amorphous SiO2 with 4.1 OH per nm², reaction WF6 → WF5* + F* at a full inhibitor layer of acetic acid (bound by AcOH + OH* → C2H3O2* + H2O; 3.4 per nm²), 1.45 nm² cell, gas at 10 Pa | transition-state theory on HSE06-D3(BJ)//r²SCAN+rVV10 (remark: not checked against measurements; one patch of a glass that a learned potential made; the slab has a lower form; with estimated vibrations) | common logarithm of the forward reaction rate coefficient (per second, from the adsorbed state) at 400 °C 2.0
a-Si$_3$N$_4$ with 4.3 NH$_2$/nm² and 4.3 NH/nm², reaction N-H* + RuCpEt(CO)2 → N-Ru(C5H5)(CO)2* + C2H6 (RuCpEt(CO)2 = dicarbonyl(cyclopentadienyl)(ethyl)ruthenium), 1.16 nm² surface unit cell, gas-phase pressure of 10 Pa | transition-state theory on optB88-vdW//r²SCAN+rVV10 (remark: r2SCAN+rVV10 missed its lab check on sticking probabilities; its edge-sharing tetrahedra may be unusually reactive; one patch of a glass that a learned potential made; the slab has a lower form; with estimated vibrations) | common logarithm of the forward reaction rate coefficient (per second, from the adsorbed state) at 250 °C -8.3
amorphous HfO$_2$ with 6.7 OH per 100 Å² of surface, reaction EtOH → OEt* + H* (by O-H scission; EtOH = ethanol), 1.19 nm² surface unit cell, gas-phase pressure of 10 Pa | transition-state theory on optB88-vdW//r²SCAN+rVV10 (remark: r2SCAN+rVV10 missed its lab check on sticking probabilities; one patch of a glass that a learned potential made; with estimated vibrations) | common logarithm of the forward reaction rate coefficient (per second, from the adsorbed state) at 250 °C 8.3
pristine Ru(0001), reaction [C2H5O]* + Hf(MeCp)2Me(OMe) → Me* + [C2H5O]Hf(MeCp)2(OMe) (Hf(MeCp)2Me(OMe) = methoxo(methyl)bis(methylcyclopentadienyl)hafnium) at a full inhibitor layer of ethanol (bound by EtOH → C2H5O* + ½ H2; 5.7 per nm²), 1.57 nm² surface unit cell, gas-phase pressure of 10 Pa | transition-state theory on rev-vdW-DF2//r²SCAN+rVV10 (remark: not checked against measurements; an unconfirmed saddle; with estimated vibrations) | common logarithm of the forward reaction rate coefficient (per second, from the adsorbed state) at 250 °C -9.1
amorphous Al$_2$O$_3$ with 7.2 OH per 100 Å² of surface, reaction O-[C3H9Si]* + MoO2Cl2 → O-MoO2Cl* + [C3H9Si]Cl at a full inhibitor layer of chlorotrimethylsilane (bound by SiMe3Cl + H* → SiC3H9* + HCl; 2.7 per nm²), less one molecule per cell,, 1.11 nm² surface unit cell, gas-phase pressure of 10 Pa | transition-state theory on rev-vdW-DF2//r²SCAN+rVV10 (remark: not checked against measurements; one patch of a glass that a learned potential made; the slab has a lower form; with estimated vibrations) | common logarithm of the forward reaction rate coefficient (per second, from the adsorbed state) at 400 °C 2.3